First-principles data

Within r2SCAN, a (10-11)-oriented Ca1 Cu3 Mn1 O12 Ru3 surface (R-3, no. 148) (remark: on the first side of (10−11), O next to Cu and Mn, H to O) is found to have an energy of H2O's fragments side by side in r2SCAN of -1.70 eV.